At the phonons alone in PBEsol, at 300 K level, Sc2OsPt (space group Fm-3m) shows a mean free path of electrons at 300 K of 57.3 nm.
According to DFT (r2SCAN), Na2Ge2O5 (space group P4/nmm) has a density of 4.15 g/cm³, an energy above competing phases of 42 meV/atom and a cohesive energy of 4.56 eV/atom.
According to r2SCAN+rVV10 with independent particles and HSE06's gap, where absorption reaches 1 per μm, ordered BiI0.5Cl0.5 (space group C2/m) (gap: HSE06, wavelength: 589, thickness: 500) has a photon energy at which absorption reaches 1 per μm of 1.26 eV.
According to DFT (PBEsol), ScPt2Ga (space group P63/mmc) has a phonon-limited resistivity at 300 K along the best direction of 21.82 μΩ cm, a ratio of the highest to the lowest resistivity by direction of 1.82, a phonon-limited resistivity at 77 K by Ziman's formula of 4.60 μΩ cm, a rise of the phonon-limited resistivity with temperature at 300 K of 0.35 % per K, a Drude lifetime of the electrons at 300 K of 8.6 fs and a plasma energy in PBEsol of 4.71 eV.
At the DFT (PBEsol) level, Cs3MgGa8 (space group I-4m2) shows a density of 5.08 g/cm³ and a states at Fermi level of 0.37 per eV per atom.
According to DFT (r2SCAN), Sr2FeO3 (space group Immm) has a density of 5.18 g/cm³, an energy above competing phases of 36 meV/atom and a cohesive energy of 5.29 eV/atom.
According to DFT (r2SCAN), cesium hexafluoroantimonate (CsSbF6) (space group R-3) has a density of 4.23 g/cm³, an energy above competing phases of -99 meV/atom and a cohesive energy of 3.86 eV/atom.
At the r2SCAN+rVV10 level, Na2PtTe2 (space group Immm) shows a density of 6.03 g/cm³, an energy above competing phases of 1 meV/atom and a cohesive energy of 3.49 eV/atom.